Calculated properties

Q: What does r²SCAN give for hexagonal LiMo₃S₈Ta (space group #194)?
A: The shear modulus is 35 GPa and the Young's modulus is 85 GPa.

Q: What does r2SCAN+U give for La2AlVO6 (space group C2/m)?
A: The bulk modulus is 190 GPa.

Task: estimate the r2SCAN+rVV10 result for BaAuC4 (space group P6/mmm).
Answer: mean surface energy of the equilibrium shape 0.94 J/m², share of the equilibrium shape on its main form of face 46 %, flatness of the equilibrium shape 3.45, elongation of the equilibrium shape 1, sphericity of the equilibrium shape 0.74 and formation energy of a 5 nm particle -0.141 eV per atom

Task: estimate the HSE06 with spin-orbit coupling where it matters, averaged at 300 K, over all directions result for monoclinic Al₂As₂TeZn (space group #9).
Answer: mean hole mass in HSE06 0.52 mₑ

Q: What does r²SCAN give for orthorhombic ordered Hf₁.₅Zr₁.₅Ni (space group #38)?
A: The formation energy is -0.23 eV/atom.

Task: estimate the r²SCAN result for the (116) face of tetragonal In₂Zr (space group #141) (slab: large).
Answer: adsorption energy of H by r2SCAN -0.61 eV, adsorption energy of N by r2SCAN -1.66 eV and adsorption energy of H less that of N by r2SCAN 1.05 eV

Task: estimate the HSE06 result for trigonal Ga₁₂Ge₂In₁₁P₂₃ (space group #156).
Answer: formation energy -0.34 eV/atom

Q: What does r2SCAN, for its lowest face give for Sc3Zr6Hg4B16 (space group P-3m1)?
A: The surface energy is 0.33 J/m² and the work function is 4.44 eV.